Computed values

r2SCAN+rVV10 run on pristine RuAl(110), surface Ru atom (bonded to 6 Al and 4 Ru, and to C and O of the adsorbate; level with the adsorbate-free surface's top heavy atom) beside intact adsorbed hexafluoroacetylacetone (enol), surface coverage 1.00 nm⁻² finished: minimum bond distance r_min(Ru–Al) = 2.53 Å, length of the longest ruthenium–aluminum bond = 2.68 Å, minimum Ru–Ru bond length = 2.94 Å, maximum bond distance r_max(Ru–Ru) = 2.99 Å, distance from surface Ru to the bonded C atom of the adsorbate = 2.09 Å, distance from surface Ru to the bonded O atom of the adsorbate = 2.20 Å